Simulation summary

Formula	Symmetry	Case	Method	Remark	Magnetization M [μB per atom]
CrFe$_{5}$Si$_{2}$	I4/mmm, No. 139	-	PBEsol	doubtful	0.3
RbNaLiNiO2	I-4m2	-	AM05	-	0.2
FeNi$_{5}$	P4/mmm, No. 123	+1% biaxial strain in the (001) plane	PBEsol	-	1.0
Fe$_{9}$Al$_{2}$Ga	P-3m1, No. 164	-	HISS	-	2.1
MoIrCo$_{6}$	P4/mmm, No. 123	-	PBEsol+SOC	-	0.6
MnIrO$_{4}$	P2/m, No. 10	-	mBEEF	doubtful	0.3
Fe2MnNiGe8	Immm	-	r2SCAN	-	0.3
Sc2TaMn3	P4/mmm	-	r2SCAN	doubtful	0.6
LaMnAl$_{6}$	P4/mmm, No. 123	spins alternating (100) planes	r2SCAN	-	0.0
Sc2CrNi9	P4/mmm	+1.5% uniaxial strain along [001], other dimensions held	BEEF-vdW	-	0.1
Ti$_{2}$Co$_{4}$CuRh	P4/mmm, No. 123	at 2.5 GPa	r2SCAN	doubtful	0.5
Fe$_{6}$BSi$_{2}$	P-62m, No. 189	+3% biaxial strain in the (0001) plane	HSE06	-	1.6
Fe$_{4}$IrCd$_{5}$	P4/mmm, No. 123	-	r2SCAN	-	1.1
FeCo$_{4}$Pt	P6/mmm, No. 191	-	WC	-	1.6
manganic oxide (Mn$_{2}$O$_{3}$)	R-3, No. 148	-1% biaxial strain in the (0001) plane	HSE06	-	1.6
AgCrTeF$_{2}$	P4/mmm, No. 123	spins parallel	WC	-	0.7
URhIn	P-62m, No. 189	-	HSE06	-	0.8
Nb$_{2}$Mn$_{3}$Al	P4/mmm, No. 123	on the lattice of V2Mn3Al	r2SCAN	-	0.7
TaOsAgO$_{6}$	P312, No. 149	+2% biaxial strain in the (0001) plane	HSE06	-	0.2
TiMnCo$_{4}$	F-43m, No. 216	-1.5% biaxial strain in the (001) plane	PBEsol+SOC	-	1.3
Ta$_{4}$NbFe	C2/m, No. 12	-	AM05	-	0.0
Mn$_{2}$CoN	P-6m2, No. 187	on the lattice of Mn2IrN	BLYP	-	0.7
RuNiSi	P4/nmm, No. 129	-	HSE06	-	0.6
CoAl$_{2}$SeO$_{8}$	Cmmm, No. 65	-	PBEsol	-	0.1